* TiBr4 on the Si-terminated TiSi2(111) slab (Strukturbericht C54, initial H adatom density 17.6 per nm²), slab area 1.36 × 10⁻¹⁴ cm² per cell: rev-vdW-DF2 (remark: the surface itself rearranges; an adsorbed state may be short-lived; the layer has a lower arrangement that the search missed; the search may have missed a lower arrangement of the layer; may include a further rebuilding of the surface) d_max(Ti-Br) within the adsorbate 2.36 Å